Calculated properties

PBEsol gives the band of the torsion of OH bonded to Si (2 modes per cell) at the reacting site before the step O-H* + SiMe3(NMe2) → O-SiMe3* + HNMe2 on OH-terminated Si(111) (one OH per surface Si atom) (A_cell = 1.2 nm²) (remark: not checked against measurements; an idealized termination; less sure, as it couples to atoms that were held) a per-cell infrared absorption intensity for light polarized normal to the surface of 0.1 km/mol.
DD-PBE0 gives H at an interstitial site in amorphous In-Sn-Zn oxide (In:Sn:Zn = 1:1:1 at. ratio) (model 1 (150 atoms/cell)) (remark: a learned potential made the glass; not checked against measurements) a +1/-1 charge-state transition level measured downward from the CBM (each charge at its preferred site, non-hydride configurations excluded at -1) of -1.06 eV and a CTL (+1/-1) depth from the CBM, most stable site at each charge of -0.73 eV.
r²SCAN+rVV10 gives a surface Ru atom (bonded to 9 Ru, and to C and Hf of the adsorbate; 0.1 Å above the adsorbate-free surface's top heavy atom) beside intact adsorbed HfCp2Cl2 on clean Ru(0001) surface (coverage = 0.99/nm2) (remark: partly dissociated, with a bond stretched by over 18%) a minimum bond distance r_min(Ru–Ru) of 2.63 angstrom, a maximum bond distance r_max(Ru–Ru) of 2.76 angstrom, a distance from surface Ru to the bonded C atom of the adsorbate of 2.21 angstrom and a distance from surface Ru to the bonded Hf atom of the adsorbate of 3.01 angstrom.
HSE06 predicts that Sb at the Hf position in zircon-type hafnium silicate (spin magnetic moments of 1 and 0 μB in charge states -2 and -3, respectively) (remark: one charge is never the lowest (negative U); a lower electronic state was found; one vibration describes it poorly; such barriers missed their lab check, and real ones can be far lower) has an electron capture barrier E_b (classical, CCD, initial charge state q = -2) of 0.53 eV, a ΔE_b for e⁻ capture (Marcus), initial charge state -2 of 0.21 eV and a Marcus barrier height for hole trapping at the defect with charge -3 of 2.23 eV.
G0W0@ωB97X-D3(BJ)//ωB97X-D3(BJ) predicts that gaseous SeCl(OtBu) (name: (tert-butoxo)chloroselenium) has a binding energy of occupied level 7 counted down from the HOMO, degenerate levels counted once of 13.2 eV, a binding energy of occupied level 8 counted down from the HOMO, degenerate levels counted once of 13.5 eV, a binding energy of occupied level 9 counted down from the HOMO, degenerate levels counted once of 13.9 eV, a binding energy of occupied level 10 counted down from the HOMO, degenerate levels counted once of 14.6 eV, a binding energy of occupied level 11 counted down from the HOMO, degenerate levels counted once of 15.9 eV and a binding energy of occupied level 12 counted down from the HOMO, degenerate levels counted once of 16.4 eV.
DLPNO-CCSD(T)/CBS//B3LYP-D4 plus ωB97M-V/SMD solvation gives aqueous-phase scission of the indium–phosphorus bond in In(OH)2(H2O)-PH2 (a molecular model for InP) by HF (2 added explicit waters, c(etchant) = 1 mol/L, via initial addition of the new group to the metal) (remark: this method missed its lab check; the change with temperature is unreliable; the metal has fewer neighbors than in many solids, so may react far more easily than its film; the metal may hold too few waters; ωB97M-V's barriers on metals are below measured ones) a per-bond log10 TST rate (rate in s⁻¹) for 1 M etchant at T = 80 °C of -1.8.
rev-vdW-DF2 gives the Al(C2H5)3* + CuCl* → Al(C2H5)3Cl* + Cu* reaction on the θ phase of CuAl2, (101) surface, Al/Cu-terminated (remark: this method puts whole depositions too far uphill) a ΔE_r (each adsorbed species calculated separately) of 0.18 eV.
PBEsol + spin-orbit coupling + Landauer transport gives the (10-13) twin boundary of TaN with the WC structure (remark: the same calculation in r2SCAN missed its lab check on pure metals' clean boundaries; sensitive to the cell, as the crystal has few channels; may not be converged) an area-specific resistance of 187 fΩ m², a ⟨R⟩, average electron reflection probability of 73.5 % and an area-normalized Landauer conductance of 0.003936 ×10¹⁵ S/m².
RPBE//r²SCAN+rVV10 predicts that the reaction Si-H* + SiH2(NEt2)2 → Si-SiH2(NEt2)* + HNEt2 (ligand exchange on a hydrogen-ended surface) on Si0.5Ge0.5 (100) (2x1, H termination, 1 H/dimer atom) (lateral cell area of 1.22 nm²) (remark: not checked against measurements; a higher saddle may lie on the way; a lower path may exist; one random arrangement of the alloy; the by-product is still bonded; the saddle covers only part of the step) has a reverse barrier from the adsorbed products of 0.28 eV.
r2SCAN gives Ir_i in amorphous La2Si2O7 (defect charge +2, E_F at mid-gap, mean over cells (lowest-energy site in each)) (remark: not checked against measurements; a learned potential made the glass) an insertion energy relative to bulk Ir of 3.51 eV and a dissolution energy with respect to a free Ir atom of -3.59 eV.
r²SCAN+rVV10 predicts that the etch step (*Ge)3GeBr + H2O(g) → (*Ge)3Ge(OH) + HBr(g) (H2O replacing Br) on Ge(111) terminated with one Br per outermost Ge atom (A = 1.25 nm² per surface cell) has a ΔZPE of activation from the adsorbed state of -0.03 eV, a ΔZPE of the transition state relative to the separated reactants of 0.01 eV, a ZPE correction to E_ads before reaction of 0.04 eV and a change in zero-point energy from the separated reactants to the separated products of -0.08 eV.
DD-RSH-CAM predicts that Au at the Be position in alpha-beryllium oxide (remark: this method missed its lab check on levels) has a full width at half maximum of the emission band at room temperature for electron capture at charge 0 of 0.86 eV.
DD-r²SCAN predicts that the Al-F pair (Al_{Si}–F_{i}) in α-quartz silica (spin magnetic moments of 0 and 1 μB in charge states 0 and -1, respectively) (remark: the same atoms are lower as another defect) has a (0/1-) defect level above the top of the valence band of 3.83 eV and a (0/1-) defect level below the bottom of the conduction band of 6.75 eV.
r²SCAN+rVV10 with HSE06 band edges gives Be at the Mo position in alpha-molybdenum ditelluride (under the most favourable growth conditions for the dopant, Δμ_Be = -0.92 eV and Δμ_Mo = -0.92 eV relative to the elemental phases) (remark: the defect may not keep this charge in a larger cell; an unsure finite-size correction; not checked against measurements) a defect formation energy at the valence band maximum (q = -4) of 7.34 eV.
r²SCAN+rVV10 gives a free-standing (-111) slab of monoclinic (P21/c) Hf0.5Zr0.5O2 with 6 cation layers (Zn-doped on Hf sites, 1 Zn and 1 O vacancy per 44 Å² cell, Hf and Zr alternating by plane, bare, dopants in the second cation layer) (remark: not checked against measurements) an average change in bond vectors upon doping, cation layer 1 counted from the surface near the dopants of 0.86 angstrom, an average change in bond vectors upon doping, cation layer 2 counted from the surface near the dopants of 0.50 angstrom, an average change in bond vectors upon doping, cation layer 3 counted from the surface near the dopants of 0.20 angstrom, an average change in bond vectors upon doping, cation layer 4 counted from the surface near the dopants of 0.09 angstrom, an average change in bond vectors upon doping, cation layer 5 counted from the surface near the dopants of 0.05 angstrom and an average change in bond vectors upon doping, cation layer 6 counted from the surface near the dopants of 0.03 angstrom.
PBEsol gives the band of the bend of CH bonded to two C and Ru (mixed with the skeletal bend at CH bonded to two C and Ru; the 5th highest in wavenumber of 7 such; 3 modes per cell) at the reacting site after the step Ru(chd)(CO)3 → Ru(chd)(CO)2* + CO (chd = 1,3-cyclohexadiene) on α-Al2O3(0001) (hydroxylated, bridging OH: 15.3 nm⁻²) (A_cell = 1.4 nm²) (remark: not checked against measurements; the product may have lower forms) a per-cell infrared absorption intensity for light polarized normal to the surface of 2.3 km/mol.
HSE06-D3(BJ)//r²SCAN+rVV10 predicts that the reaction O-ZnCl* + H2O → O-Zn(OH)* + HCl (co-reactant's ligand exchange; following O-H* + ZnCl2 → O-ZnCl* + HCl; the grafted Zn is bonded to one O and one OH of the surface) on amorphous InGaZnO4 with a surface OH density of 6.9 nm⁻² (lateral cell size 1.16 nm²) (remark: r2SCAN+rVV10 missed its lab check on barriers; a lower path may exist; no saddle was found; one patch of a glass that a learned potential made) has a reaction barrier with respect to the adsorbed initial state of 2.58 eV.
binary-encounter-Bethe (BEB) theory on G0W0 levels//ωB97X-D3(BJ) gives gaseous CBrI (name: bromoiodomethylene) (remark: not checked against measurements) a total electron impact ionisation cross-section at 10 eV of 0.130 Å², a total electron impact ionisation cross-section at 12 eV of 1.06 Å², a total electron impact ionisation cross-section at 15 eV of 3.01 Å², a total electron impact ionisation cross-section at 20 eV of 5.93 Å², a total electron impact ionisation cross-section at 30 eV of 9.40 Å² and a total electron impact ionisation cross-section at 50 eV of 11.6 Å².
r2SCAN predicts that hydrogen diffusion along the CSL heterointerface of Rh(111) and Ta-terminated TaN(0001) in the WC structure (16:13 supercell match, relative rotation 13.9°, with the strain (1.5% and 1.5%) applied to TaN) (remark: this method missed its lab check; an idealized interface) has an E_a along [-101], with any defect formation energy included of 0.68 eV, an E_a along [1-21], with any defect formation energy included of 0.68 eV, a minimum activation energy over directions, referenced to bulk diffusion of 0.30 eV and a ΔQ + E_seg for the direction of lowest activation energy, with ΔQ = Q_gb − Q_bulk of -0.19 eV.
DD-PBE0 on HSE06 geometries predicts that Ca on Al's site next to Ga on Al's site in wurtzite AlN (P63mc) (charge 0, spin 1/2, about C1 symmetry) has a total aluminum spin population of 0.00 electrons, a total calcium spin population of 0.05 electrons, a total gallium spin population of -0.01 electrons and a total nitrogen spin population of 0.96 electrons.
RPBE on rescaled rev-vdW-DF2 geometries gives a substitutional Rh atom in the top layer of Pd(111) (remark: the same calculation in rev-vdW-DF2 missed its lab check on pure metals) a formation energy of substitutional Rh on the Pd site (referenced to the elemental solids) of 0.59 eV and an E_segr from a like site at 4.5 Å depth to this site (negative if exothermic) of 0.31 eV.
HSE06 (partly with r²SCAN force constants) + T-matrix and Boltzmann transport gives Na at the Ga position in beta-gallium(III) oxide (Ga(oct) site, charge state 0, directional average) (remark: the same calculation in r2SCAN missed its lab check; rough, as an atom is too loosely held to be harmonic) a κ_lat(300 K) at a defect concentration of 1×10¹⁷ cm⁻³ of 16.2 W m⁻¹ K⁻¹, a lattice thermal conductivity (LTC) with 1 × 10^18 defects/cm^3 at room temperature of 16.1 W m⁻¹ K⁻¹, a lattice thermal conductivity κ_l (300 K, 1e19 defects/cm³) of 14.8 W m⁻¹ K⁻¹, a lattice contribution to the thermal conductivity at room temperature with 1 × 10²⁰ defects per cm³ of 9.96 W m⁻¹ K⁻¹ and a lattice thermal conductivity at room temperature for a defect concentration of 1 × 10²¹ cm⁻³ of 4.11 W m⁻¹ K⁻¹.
PBEsol predicts that the band of the S-H stretch of SH bonded to Zn (one mode per cell) at the reacting site before the step S-H* + HfCl4 → S-HfCl3* + HCl on H2S/zb-ZnS(110) (one molecule per top-layer Zn, 1/3 dissociated into SH and H) (A_cell = 1.2 nm²) has a vibrational frequency in the harmonic approximation of 2581 1/cm.
r2SCAN gives As at the Ga position in zinc-blende gallium phosphide (spin magnetic moments of 0 and 1 μB in charge states +2 and +1, respectively) (remark: the same atoms are lower as another defect; such energies were too low in their lab check) a classical (Franck-Condon) emission energy for radiative electron capture at charge +2 of 1.19 eV, an optical ionization energy (vertical) for electron detrapping from charge +1 of 1.63 eV, a vertical emission energy for recombination of a valence band hole with the defect in charge state +1 of 0.22 eV and a vertical valence-band-to-defect transition energy, initial charge +2 of 0.66 eV.